DFT (r2SCAN) gives Cs2Ca3(SO4)4 (P21/c) a stiffness coefficient c46 of -3.4 GPa.